{"formula": "Na₆Cl₅I", "sg": "#65", "case": "+1% (001) biaxial strain", "xc": "DFT (PBEsol)", "remark": "doubtful", "hole effective mass (harmonic mean over directions) [m0]": 1.276}
{"formula": "SrIn₂S₄", "sg": "#66", "xc": "HSE06@PBE", "calculated Eg^dir [eV]": 3.113}
{"formula": "Ti₂MoFe", "sg": "#10", "case": "uniaxially strained by +2% along [001]", "xc": "EAM (force field)", "strain energy [meV atom⁻¹]": 2.473, "stress along the uniaxial loading direction (positive for tension) [GPa]": 2.483}
{"formula": "LuGa₂AlO₆", "sg": "#146", "xc": "DFT (PBE)", "calculated band gap [eV]": 3.7}
{"formula": "Si₂GeN₄", "sg": "#11", "case": "+2% strain along [010], no Poisson relaxation", "xc": "PBE+D3(BJ)", "electron effective mass m* [m0]": 0.42}
{"formula": "Al₃GaP₄", "sg": "#215", "xc": "GW (G₀W₀@PBE)", "calculated Eg^dir [eV]": 2.285}
{"formula": "NiAs-type AlP", "sg": "#194", "xc": "DFT (PBEsol)", "N(EF) [states/eV per atom]": 0.172, "⟨vF⟩ [10⁵ m/s]": 5.798, "total energy per atom referenced to the wurtzite (B4) structure [meV atom⁻¹]": 166.5}
{"formula": "Mo₄S₆SeTe", "sg": "#156", "xc": "GFN1-xTB (tight binding)", "remark": "doubtful: it relaxed to a cell whose proportions differ from the given one's by over 8%", "calculated band gap [eV]": 0.6}
{"formula": "Ta₃NbSi₄C₈", "sg": "#119", "xc": "DFT (PBE)", "remark": "doubtful: it includes the strain energy of another functional's geometry", "formation energy per atom [eV atom⁻¹]": 0.2}
{"formula": "CdHgSeTe", "sg": "#160", "xc": "TPSS", "remark": "doubtful: it includes the strain energy of another functional's geometry", "formation energy per atom [eV atom⁻¹]": -0.3}
{"formula": "Ga₅Al₃As₄Sb₄", "sg": "#8", "xc": "SevenNet-l3i5 (machine-learned potential)", "average volume per atom [Å³/atom]": 27}
{"formula": "GeReS₂Se₂", "sg": "#156", "case": "in the unit cell of PdReS₂Se₂", "xc": "rev-vdW-DF2", "net spin moment [μB/atom]": 0.1}
{"formula": "Ti₃Co₂Ni₂Si₅", "sg": "#25", "xc": "MACE-MPA-0 (machine-learned potential)", "average volume per atom [Å³/atom]": 14}
{"formula": "Na2Mn2AsSb", "sg": "P4mm", "xc": "PET-OMat-S (machine-learned potential)", "remark": "doubtful: it relaxed to a cell whose proportions differ from the given one's by over 8%", "formation energy per atom [eV atom⁻¹]": -0.2}
{"formula": "SrNi₂Bi₂O₈", "sg": "#148", "xc": "PBE+U", "cell length a [Å]": 5.309, "c [Å]": 23.07}
{"formula": "Mn₂Pt₃Ni₃", "sg": "#99", "case": "uniaxially strained by +1% along [100]", "xc": "DFT (PBEsol)", "c [Å]": 7.208, "mass density [g/cm^3]": 14.14, "avg. NN distance rNN [Å]": 2.529, "minimum distance from Mn to its nearest neighbors [Å]": 2.466, "longest Mn–X distance (X = first-shell neighbor) [Å]": 2.766, "mean lateral strain ε_lat [%]": -0.377}